Be2Zn2Te3Se (space group Pm) was studied in PBEsol, where its B0 equals 58 GPa.
Within r2SCAN, Ba3FeNb2O9 (space group P-3m1) is found to have an E_f of -2.98 eV atom⁻¹.
Within DD-r2SCANH, NiCdF6 (space group R-3) is found to have a calculated largest spacing between adjacent energy levels near the Fermi level of 4.701 eV and a calculated energy of the lowest unoccupied state relative to the highest occupied state of 4.701 eV.
Ba2As3P3 (space group Cm) was studied in r2SCAN, where its B0 equals 42 GPa.
Within HSE06, the (100) surface of GaP (space group P42/mnm) (13.3 Å film) is found to have a calculated minimum direct band gap of 2.263 eV. When bulk GaP (zincblende, F-43m) is measured, the smallest direct gap is 2.78 eV (300 K).
A neutral O vacancy defect (Vac_O) (site 3 of 4) in MgAl4O7 (space group C2/c) (48-atom cell, from the pure elements) was studied in LDA (remark: doubtful: it includes the strain energy of another functional's geometry), where its formation energy E_f equals 6.76 eV.
CdInPSe (space group R3m) was studied in HSE06, where its E_f equals -0.53 eV atom⁻¹.
Within PBEsol, the RhCu3Al6 (11-20) surface (space group P3m1) (6.2 Å film) is found to have a calculated energy gap of 0.00 eV.